First-principles data

Fe5Ir [P4/mmm], (101) surface, 8.0 Å film | r²SCAN+rVV10 | magnetization M: 2.61 Bohr magnetons per atom
Ti5ZnSb2 [I4/mcm], (101) slab, thickness t = 9.2 Å | DFT-LDA | electronic density of states near the Fermi level (within about 0.2 eV): 1.240 states/eV per atom
V3Ir [Fm-3m], (110) surface, 6.3 Å film | optB88-vdW (remark: doubtful: it includes the strain energy of another functional's geometry) | E_surf: 3.10 J m-2
Ir2Si [Pnma] | N12-SX | calculated VBM–CBM gap: 0.00 eV
InSn3 [P63/mmc], (0001) slab, thickness t = 8.2 Å | HSE06 hybrid DFT (remark: doubtful: it includes the strain energy of another functional's geometry) | E_surf: 0.40 J m-2
Heusler TiPd2Al [Fm-3m], Mo substituting for Ti, 1 in 8 | DFT (PBEsol) | ΔE_sub: 2.25 eV
BaSbAsO6 [P312] | r²SCAN+rVV10 | electron effective mass m*: 0.44 m_e
Co4Cu [P-6m2] | MACE-MPA-0 (machine-learned potential) | E_f: 0.05 eV/atom